Calculated properties

interstitial O in amorphous In-Ga-Zn-O with an In:Ga:Zn atomic ratio of 1:4:1, at a site where it rests at charge 0 as a peroxide ion, with O bonded to Ga at 1.91 Å, Zn at 1.94 Å, and O bonded to Ga at 1.86 Å, In at 2.26 Å
functional: HSE06 (relaxed in HSE06)
remark: a learned potential made the glass; not checked against measurements, and a related check on crystals missed; one site in one model; includes a lasting rearrangement of the glass
effective correlation energy U_eff: -1.02 eV